First-principles data

In the lab, In (I4/mmm) shows a density of 7.31 g/cm³ (A6, 298 K) and a cohesive energy of 243.3 kJ/mol, or 2.522 eV per atom (sublimation enthalpy at 298 K). With r²SCAN, we obtain for face-centered tetragonal In a mass density of 7.25 g/cm3, a cohesive energy of 2.40 eV per atom and an electronic density of states at the Fermi level N(E<sub>F</sub>) of 0.409 per eV per atom.
With r2SCAN+rVV10, we obtain for the (100) surface of anhydrite (CaSO4) (space group Cmcm) a surface energy σ of 0.47 J/m^2.
With r2SCAN+rVV10, we obtain for NiCa<sub>2</sub>Ge<sub>2</sub> (space group C2/m, no. 12) a net magnetic moment μ of 0.00 μB/atom.
Calculations on the (111) surface of ScZr3Co2 (space group Fd-3m) with r²SCAN (remark: on the Zr3Co side of (111), with the saddle 0.30 eV below the gas) yield a H<sub>2</sub> dissociation barrier starting from the gas-phase molecule at the r2SCAN level of 0 eV.
Calculations on Pt<sub>8</sub>Ti (space group I4/mmm, no. 139) with r2SCAN+rVV10 yield a bulk modulus K of 279 GPa.
Calculations on AuHg<sub>7</sub>Ag<sub>16</sub>Ge<sub>8</sub>O<sub>32</sub> (space group P1, no. 1) with r²SCAN (remark: the magnetic order is undecided) yield a net magnetic moment μ of 0.02 μB/atom.
With r²SCAN, we obtain for Zr<sub>5</sub>Ge<sub>4</sub> (space group P6<sub>3</sub>/mcm, no. 193) a bulk modulus K of 130 GPa.
Calculations on orthorhombic Mo<sub>3</sub>Cr<sub>2</sub>O<sub>12</sub> (space group Pbcn, no. 60) with r2SCAN+U yield a net magnetic moment μ of 0.00 μB/atom.